Calculations on aqueous-phase [La(SO$_{4}$)$_{2}$(H$_{2}$O)$_{7}$]− (capped square antiprismatic, singlet, ligand bound by 2 sulfuryl O; ligand, in any protonation state: sulfate) with ωB97M-V/SMD//B3LYP-D4 with no outer waters yield an IAO partial charge of La of 1.61 e, a mean IAO partial charge per coordinated SO$_{4}$ of -1.58 e, an average IAO charge per water ligand of 0.08 e and a q$_{IAO}$(most positive H) of 0.425 e.